DFT results

crystal & symmetry & system & functional & remark & result \\
\hline
RbCdAs & No. 129 & on the lattice of KCdAs & PBEsol & - & theoretical lowest direct bandgap 0.400 eV \\
YAgS2 & No. 10 & - & HSE06 & - & theoretical E_g 2.98 eV \\
ordered In0.8Al0.2As0.8Sb0.2 & No. 160 & - & PBEsol & - & formation energy -0.19 eV per atom \\
Cu2SnTe3 & No. 44 & - & PET-OMat-S (machine-learned potential) & - & lowest zone-centre optic mode frequency (negative when imaginary) 42.51 cm-1 \\
TiIrPt2 & No. 123 & - & PET-OMat-S (machine-learned potential) & - & stiffness matrix element C44 180.8 GPa; ν (Hill average) 0.266; isotropic aggregate V_P 5.011 km s⁻¹; aggregate shear-wave velocity V_S 2.832 km s⁻¹; θ_D^el 380.2 K \\
AgAuCuSbSe4 & No. 82 & - & vdW-DF2 & - & electronic density of states near the Fermi level (within about 0.4 eV) 0.687 states/eV per atom; enthalpy of mixing ΔH_mix from the I-42m end members Ag2CuSbSe4 and Au2CuSbSe4 -0.796 meV/atom \\
Ta2WTi & No. 225 & - & HSE06 & - & formation energy 0.01 eV per atom \\
WNbCSi & Pmm2 & - & MS0 & - & formation energy 0.10 eV per atom \\
Si5C & No. 187 & -1% uniaxial strain along [1-100] & r²SCAN & - & average volume per atom 16.6 Å^3/atom \\
Be5Zn & No. 216 & - & LDA & - & formation energy 0.06 eV per atom \\
Ir2NiAu2 & No. 166 & - & r²SCAN & - & formation energy 0.22 eV per atom \\
ordered BeSe0.4Te0.6 & No. 119 & at 12 GPa & LDA & - & average volume per atom 17.0 Å^3/atom \\
VMoC2 & R3m & on the lattice of TiMoC2 & BLYP & - & electronic density of states near the Fermi level (within about 0.2 eV) 0.604 states/eV per atom; ⟨v_F⟩ 3.088 10⁵ m/s \\
Cu2ZnTiS4 & I-42m & - & PET-MAD-S 1.6 (machine-learned potential) & - & modulus of rigidity (Hill average) 21.21 GPa; Young's modulus (Voigt–Reuss–Hill average) 58.60 GPa; stiffness matrix element C11 100.1 GPa; stiffness matrix element C12 78.71 GPa; stiffness matrix element C13 71.86 GPa; stiffness matrix element C33 98.72 GPa \\
ordered Al0.75Ga0.25As0.5Sb0.5 & No. 5 & - & WC & doubtful: it includes the strain energy of another functional's geometry & formation energy -0.26 eV per atom \\
RbLiTeBr6 & No. 149 & on the lattice of RbLiTeCl6 & HISS & - & theoretical E_g 3.46 eV \\